Calculated properties

Task: estimate the SevenNet-0+D3(BJ) (machine-learned potential) result for the (110) surface plane of aluminum arsenide (12.2 Å thick film).
Answer: surface energy per unit area 0.9 J/m²

Task: estimate the PBE+D3(BJ) result for a sheet of W2MoS4Se2 (Cm) (1 layer).
Answer: ⟨dNN⟩ 2.432 Å, vertical height h between the lowest and highest atoms 3.493 Å, lattice parameter along the a axis 3.198 Å and cell length b 16.59 Å

Q: What does GGA-PBEsol give for B substituting for Zn (site 3 of 5) in 15R-ZnS (R3m) (20% B) (remark: doubtful)?
A: The theoretical largest energy gap near the Fermi level is 0.760 eV.
In the lab, ZnS (phase not stated) shows a band gap of 3.8 eV (n-type).

Task: estimate the GGA-PBEsol result for the (001) surface of LiAlO2 (P41212) (4.7 Å film).
Answer: ⟨dNN⟩ 1.732 Å, slab thickness between the outermost nuclei 3.344 Å and shortest interatomic contact 1.669 Å

Task: estimate the HSE result for the (001) surface plane of cubic rubidium borohydride (F-43m) (10.4 Å thick film).
Answer: theoretical Eg^dir 6.709 eV

Q: What does GGA-PBE give for the (11-20) surface plane of TiNbInC (P-6m2) (7.9 Å thick film)?
A: The surface energy per unit area is 2.1 J/m².

Task: estimate the SevenNet-l3i5 (machine-learned potential) result for CoNiSi2 (Pmm2).
Answer: atomic volume 11 Å³/atom

Task: estimate the GGA-PBEsol result for Nb at the Ti position in ordered Hf0.5Ti0.5S2 (P-3m1) (1 in every 4 substituted) (remark: doubtful).
Answer: M_tot per cell 0.070 μ_B and maximum local spin moment 0.033 μ_B

Task: estimate the PBE0@PBE result for a neutral Si-on-Ge antisite (site 1 of 3) in ordered Ge0.75Si0.25 (R-3m) (72-atom simulation cell).
Answer: theoretical largest energy gap near the Fermi level 1.563 eV and theoretical HOMO-LUMO gap 1.563 eV

Q: What does GGA-PBE give for the (100) surface plane of ordered Mg0.5Zn0.5F2 (P-421m) (4.7 Å thick film)?
A: The surface energy per unit area is 0.5 J/m².

Task: estimate the GGA-PBE result for a neutral P-on-As antisite in Sc2AsPO8 (I-4m2) (48-atom cell, from the pure elements).
Answer: formation energy E_f -3.9 eV

Q: What does GGA-PBE give for the (11-20) surface of CoFe (P-6m2) (4.9 Å film) (remark: doubtful)?
A: The mean density of states in a window of roughly ±0.2 eV centred on EF is 2.842 states/eV per atom.

Task: estimate the mBJ result for MgCdZn2O4 (P2/m).
Answer: theoretical bandgap energy 2.4 eV

Q: What does DFT-LDA give for a neutral vacancy on the Bi sublattice (site 6 of 6) in Bi6Te5Se (P3m1) (36 atoms per supercell, pure elements as reference)?
A: The formation energy E_f is 1.7 eV.

Task: estimate the r²SCAN result for the (110) surface of IrRhAl2 (P4/mmm) (10.5 Å film).
Answer: surface energy per unit area 2.0 J/m²

Q: What does GGA-PBE give for a neutral vacancy on the Pt sublattice in RhPtAl2 (P4/mmm) ((001) biaxial strain ε = -2.25%, 32-atom cell, relative to the pure elements) (remark: doubtful: it includes the strain energy of another functional's geometry)?
A: The formation energy E_f is 0.8 eV.